First-principles data

At the HSE06 level, CaCl4CsRb in #107 (biaxial ε_∥ = -1.2%, (001) plane) shows a calculated E_gap of 6.36 eV.

According to r2SCAN, H6Na2Pd in #225 (uniaxial strain ∥ [001]: +1%) has a mass per unit volume of 2.727 g cm⁻³, a mean nearest-neighbor separation of 1.834 angstrom, a smallest first-neighbour distance of hydrogen of 1.623 angstrom, a d_max from H to its first coordination shell of 1.623 angstrom and an average Poisson strain of -0.233 %.

According to SevenNet-l3i5 (machine-learned potential), TiNbB2 in Pm has a mean atomic volume of 11.1 Å³ per atom.

At the HSE06 level, V3W5 in #229 (under biaxial strain of +1.5% in the (110) plane, other dimensions fixed) shows a calculated E_gap of 0.00 eV.